{"compound": "Zn substituting for Hf near the a-HfO2/a-In3GaZn2O8 interface", "system": "2.5 Å into the amorphous HfO2 from interface 2, at a site bonded to 7 O", "method": "HISS", "remark": "one site in one model; a metastable level in HSE06; includes a wider rearrangement of the stack; involves a charge at which the stack's own anions bond to each other; the same calculation in HSE06 missed its lab check", "0/-1 trap level above the valence band edge of amorphous In3GaZn2O8 [eV]": 2.79}
{"compound": "BH2* on Rh(211) at an acac precoverage of 1.7 nm⁻²", "system": "1.78 nm² cell, acac: acetylacetonate", "method": "optB88-vdW//rev-vdW-DF2", "remark": "the same calculation in rev-vdW-DF2 missed its lab check on clean surfaces; an adsorbed state may be short-lived", "formation energy relative to BH3(g) and H2(g) [eV]": -2.29}
{"compound": "outward diffusion of H at the Pt(111) surface", "system": "2.1 H atoms/nm², from its most stable site 2.15 to 4.3 Å deep to that up to 2.15 Å deep", "method": "RPBE on rescaled rev-vdW-DF2 geometries", "remark": "not checked against measurements; not the effective barrier, as the route passes a lower minimum that would trap the atom", "energy of the saddle point relative to the starting site, without zero-point energy [eV]": 0.04}
{"compound": "pristine (100) face of MgO", "system": "ordered monolayer of the thiol C10H5F17S (R-SH → RS* + H*, R = 1H,1H,2H,2H-perfluorodecyl, H* on a surface anion), 3.25 molecules per nm², 2 per cell", "method": "rev-vdW-DF2", "remark": "this kind of calculation missed its lab check; such tilts were far too large; protons moved, so the layer isn't quite the equation's product", "average inclination of the tails to the substrate normal [°]": 33.5}
{"compound": "dissociation of adsorbed Si2H6 into adsorbed SiH3SiH2 and H on the Cl-covered, Si-terminated Mo3Si(110) surface (8.9 Cl nm⁻²)", "system": "1.35 nm² cell", "method": "harmonic transition-state theory on RPBE//rev-vdW-DF2", "remark": "an adsorbed state may be short-lived; the layer rearranges into a higher form than its reference, and a lower one may exist; no saddle, and the path may rise further; the reactant is unbound in this method, so this means little", "lg(k_fwd/s⁻¹) at 200 °C": -12.2, "lg(k_fwd/s⁻¹) at 300 °C": -8.3, "lg(k_fwd/s⁻¹) at 400 °C": -5.6}
{"compound": "bare W(110) surface", "system": "surface W atom (bonded to 10 W, and to B of the adsorbate; level with the adsorbate-free surface's top heavy atom) beside the adsorbed product of the step B2H6 → H* + B2H5* (B2H6 dissociates at its B-H bond), coverage 0.88 per nm²", "method": "PBEsol ΔSCF on r2SCAN+rVV10 geometries", "remark": "its lab check passed, but had no case like this; the product may have lower forms", "W 4f7/2 binding energy (referenced to the Fermi level, calibrated to one measured line) [eV]": 31.15, "EB(W 4f7/2) − EB(substrate W 4f7/2) [eV]": -0.24}
{"compound": "Si–O bond cleavage in the silicon oxynitride cluster model Si(NH2)2(OH)-OSiH3 by H2F3⁻ in aqueous solution", "system": "3 further explicit waters, etchant at 1 mol/L, associative path", "method": "ωB97M-V/SMD//B3LYP-D4", "remark": "this method missed its lab check", "Gibbs energy of the third reaction intermediate (adduct) minus the summed Gibbs energies of the individual reactants at 25 °C [kJ mol⁻¹]": -95.7, "G_rel of the 4th TS (Si–O bond-breaking step, 25 °C, separated reactants as reference) [kJ mol⁻¹]": 0.7, "ΔGPC relative to isolated reactants (T = 25 °C) [kJ mol⁻¹]": -75.6}
{"compound": "polar orthorhombic (Pca21) ZrO2 with Sc on 3.12% of the cation sites and V on 3.12% of the cation sites", "system": "stress-free, one quasi-random Zr30ScVO64 cell, uniform polarization reversal with the polar and spacer layers swapping roles", "method": "DFT (r2SCAN)", "remark": "the same calculation in r2SCAN+rVV10 missed its lab check; real films switch at far lower fields", "intrinsic coercive field for forward switching, from the steepest slope of the energy path [MV/cm]": 8.3, "intrinsic coercive field from the maximum slope of the switching path, backward [MV/cm]": 8.5}
{"compound": "GaAlAs2 (P-4m2) with Se on 6.25% of the As sites (1.4×10²¹ cm⁻³)", "system": "ordered alloy, periodic array of neutral dopants, at the undoped r2SCAN lattice, no spin-orbit coupling", "method": "TASK on r2SCAN geometries", "remark": "not checked against measurements", "EV(doped) − EV(undoped) with the host cores aligned [eV]": -0.132, "unfolded spectral weight of the valence band maximum [%]": 97, "percentage contribution of selenium to the valence band maximum (VBM) [%]": 2.8, "host-core-aligned shift of the conduction band minimum (CBM) with doping [eV]": -0.133, "band-unfolding weight of the CBM state [%]": 98, "Se share of the CB edge [%]": 2.8}
{"compound": "otherwise H-terminated Si(110)", "system": "band of the rock of GeH3 bonded to Si (mixed with the motion of the slab's own bonds; 2 modes per cell) at the reacting site after the step Ge2H6(g) → GeH3* + GeH3* (at two bonded surface atoms (bare Si and bare Ge)), 1.3 nm² cell", "method": "DFT (PBEsol)", "remark": "not checked against measurements; the product may have lower forms", "IR intensity per cell with the field normal to the surface [km/mol]": 1.3}
{"compound": "As1 Ge1 Se1", "space_group": "#52", "system": "Pd_i defect", "method": "DD-RSH-CAM", "remark": "a lower state may be missing; this method missed its lab check on levels", "E_ZPL (electron capture, initial charge +1) [eV]": 1.51, "reorganization energy for electron capture by the q = +1 defect [eV]": 0.34, "average phonon energy for electron capture in charge state +1 [meV]": 12, "classical NMP barrier (e⁻ capture, initial charge state +1) [eV]": 0.99, "emission maximum assuming radiative electron capture by a center of charge +1 [eV]": 1.17, "emission linewidth at 300 K for electron capture by the +1 charge state [eV]": 0.32}
{"compound": "wurtzite AlN", "space_group": "P63mc", "system": "Si on N's site, charge +1, 2 unpaired electrons, no free-carrier scattering, averaged over directions", "method": "PBEsol (partly with r2SCAN force constants) + T-matrix and Boltzmann transport", "remark": "the same calculation in r2SCAN missed its lab check on dopants that give free carriers; the defect's scattering is probably a little low; leaves out scattering by the defect's spin or reorientation; from a small supercell, whose images affect the defect strongly; sensitive to a small gap between the defect's levels", "κL at 300 K with 1 × 10¹⁷ defects/cm³ [W m-1 K-1]": 309, "lattice component of the thermal conductivity at 300 K with 1 × 10¹⁸ defects per cm³ [W m-1 K-1]": 282, "κ_lat(300 K) at a defect concentration of 1×10¹⁹ cm⁻³ [W m-1 K-1]": 189, "lattice heat conductivity for 1 × 10²⁰ defects per cubic centimetre at 300 K [W m-1 K-1]": 70.2}
{"compound": "amorphous In-Ga-Zn-O (In:Ga:Zn = 1:3:2)", "system": "In atom (bonded to 5 O and 1 H; to 5 O without the defect; 1.89 Å from the defect) at interstitial H (charge -1; as H on metal; nearest metals In at 1.9 Å, Ga at 1.9 Å, Zn at 2.0 Å, Ga at 3.1 Å and Ga at 3.3 Å)", "method": "DFT (r2SCAN)", "remark": "such values missed their lab check, which had only other elements; a learned potential made the glass; usually not the lowest form at this charge", "indium-115 quadrupolar coupling C_Q [MHz]": 155, "asymmetry parameter η of the electric field gradient tensor": 0.82}
{"compound": "the reaction Ni(CH2CHCH2)* → Ni(CH2CCH2)* + H* on Ni-terminated δ-Ni2Si(100) (axes b < a < c) precovered with 8.6 SiCl per nm²", "system": "1.05 nm² cell", "method": "r2SCAN+rVV10//rev-vdW-DF2", "remark": "the same calculation in rev-vdW-DF2 missed its lab check on clean surfaces' barriers; the layer rearranges into a lower form than its reference; the layer has a lower arrangement that the search missed; counts from the reactant's rearranged layer; the top may be too high, as its layer is in a higher form than the reactant's; a lower path may have been missed; no saddle, and the path may rise further", "activation energy along the proposed path, from the adsorbed reactant [eV]": 2.93}
{"compound": "first transition state in the aqueous cleavage of the B-O bond of B(OH)2-OSi(OH)3 (a cluster model of borosilicate glass) by water", "system": "6 further explicit waters, in pure water, associative path; at this point: B-O forms", "method": "ωB97M-V/SMD//B3LYP-D4", "Wiberg bond index (WBI) for the B-O bond to the departing group": 0.88, "IAO-derived charge of the boron center [e]": 0.91, "IAO charge q(O) of the leaving atom [e]": -0.87, "B-O Wiberg bond order (forming bond)": 0.28}
{"compound": "the aqueous cleavage of the Si-N bond of Si(NH2)2(OH)-NHSiH3 (a cluster model of silicon nitride) by H3PO4", "system": "4 further explicit waters, etchant at 1 mol/L, associative path", "method": "ωB97M-V/SMD//B3LYP-D4", "remark": "this method missed its lab check; the change with temperature is unreliable; probably overstates the barrier, as another protonated group would leave first; ωB97M-V's Si-N barriers are far below those from measured etch rates", "activation free energy at 80 °C (largest rise from the reactants or any earlier minimum) [kJ mol⁻¹]": 38.3, "log10(k_Eyring/s⁻¹) per bond at 80 °C with 1 mol/L etchant": 7.2, "activation free energy at 160 °C (largest rise from the reactants or any earlier minimum) [kJ mol⁻¹]": 41.4, "log10(k_Eyring/s⁻¹) per bond at 160 °C with 1 mol/L etchant": 8.0}
{"compound": "TaN", "space_group": "P-6m2", "system": "Ga migration by the vacancy mechanism, on N's site, paired with a vacancy of N, rich limits set by the pure elements or spontaneous vacancies, ignoring other compounds", "method": "PBEsol on r2SCAN geometries", "remark": "the same calculation in r2SCAN missed its lab check; may not be converged with the cell's size; diffusion in real samples may be far faster", "Ea for diffusion, equilibrium cv, Ta-rich [eV]": 5.39, "Ea for diffusion, equilibrium cv, N-rich [eV]": 8.06}
{"compound": "amorphous SiOCN with 11% H (modelled as Si40O40N18C10H14)", "system": "reaction Si-O + HCl → Si-Cl + H-O of one molecule with one Si-O bond, at one 1.63 Å bond picked for a low transition state and for a low product, with the attacked Si bonded to 4 O, and the leaving O to 2 Si at an angle of 144° to the bond, before the molecule comes", "method": "r2SCAN+rVV10", "remark": "the glass is a bond-switching model", "Bader charge on Si at the site of attack [e]": 3.26, "Bader effective charge of the departing O atom [e]": -1.63}
{"compound": "the reaction SiClOCH(CH3)2* → CH3CH(CH3)O* + SiCl* on Si/Ti-terminated Ti5Si3(0001)", "method": "RPBE//rev-vdW-DF2", "remark": "not checked against measurements; the program warned about an electronic state", "ΔrE for separately adsorbed species [eV]": -0.32}
{"compound": "Ru2Al3", "space_group": "#139", "system": "bismuth-on-aluminum substitution, the lowest of the inequivalent sites", "method": "RPBE on r2SCAN geometries", "remark": "not checked against measurements", "dissolution energy of Bi with elemental bulk Bi and Al as reference states [eV]": 2.93}
{"compound": "interstitial H near the interface of Al2O3 on cation-terminated In0.5Ga0.5As(001)", "system": "0.4 Å into the amorphous Al2O3 from interface 1, the upper cation-terminated (001) face of In0.5Ga0.5As against Al2O3, bonded to 1 O at charge +1, bonded to 1 In at charge -1", "method": "HISS", "remark": "one site in one model; shallow levels aren't counted", "q (E_VBM ≤ EF ≤ E_CBM, In0.5Ga0.5As) [e]": 1}
{"compound": "InGaAs2", "system": "recoiling In atom, CuAu-ordered zinc blende structure, bonded to 4 As, 144-atom cell at 0 K, kicked along [-0.48 -0.73 1], 14° from pointing at a bonded neighbour, on a line that passes 0.6 Å from the As atom 2.5 Å ahead, one trajectory after a recoil of 10.9 eV", "method": "r2SCAN molecular dynamics", "number of As lattice sites left unoccupied": 1, "number of Ga lattice sites left unoccupied": 0.00, "number of In lattice sites left unoccupied": 0.00, "residual misplaced atom count (interstitial, shifted or anti-site)": 2, "N_repl (same-species replacements)": 0.00, "final displacement of the primary knock-on atom [Å]": 0.8}
{"compound": "nitrogen vacancy near the Al2O3/Al0.25Ga0.75N(0001) interface", "system": "6.1 Å into the Al0.25Ga0.75N from interface 2, the N face, (000-1), of Al0.25Ga0.75N against Al2O3, at a site bonded to 1 Al + 3 Ga", "method": "hybrid DFT (HSE06)", "remark": "one site in one model; this method missed its lab check", "isotropic 69Ga hyperfine parameter at the most spin-polarized atom in charge state +2 [MHz]": 83.7}
{"compound": "amorphous indium-zinc oxide (1:1 In:Zn)", "system": "Zn atom (bonded to 4 O; 3.51 Å from the defect) at an O vacancy holding one H (charge +1; as H on metal; the missing O was bonded to 1 In and 2 Zn; nearest metals Zn at 1.8 Å, In at 2.1 Å, Zn at 2.4 Å, Zn at 3.4 Å and Zn at 3.5 Å)", "method": "DFT (r2SCAN)", "remark": "not checked against measurements; a learned potential made the glass; the structure isn't a minimum in HSE06; without the cell's charged background, about 0.2 eV higher per unit of positive charge; with the core hole its sign may differ", "Zn 1s XPS binding energy shift (initial-state approximation) referenced to the mean of all Zn sites in the defect-free film [eV]": 0.41, "ΔEB(Zn 1s, initial state) with respect to the same site in the defect-free cell [eV]": 0.09}